Within r2SCAN, Sr5NbN4F2 in Amm2 is found to have a splitting between the top valence band and the next same-spin band of 1.71 eV.
TlFe2SnCl8 in P1 was studied in r²SCAN+U+rVV10, where its splitting between the top valence band and the next same-spin band equals 0.50 eV.
O in Fmmm was studied in r²SCAN+rVV10, where its splitting between the top valence band and the next same-spin band equals 0.33 eV.
YAg7F12 in P-1 was studied in r2SCAN, where its splitting between the top valence band and the next same-spin band equals 0.00 eV.
Rb2Cu2NiCl6 in P-1 was studied in r²SCAN+U+rVV10, where its splitting between the top valence band and the next same-spin band equals 0.00 eV.
YVO3 in P2_1/c was studied in r²SCAN+U, where its splitting between the top valence band and the next same-spin band equals 0.03 eV.
Within r²SCAN+U+rVV10, Tl2CrSnBr6 in P-1 is found to have a splitting between the top valence band and the next same-spin band of 1.00 eV.
Li3Co2Fe2O8 in P-1 was studied in r²SCAN+U, where its splitting between the top valence band and the next same-spin band equals 0.01 eV.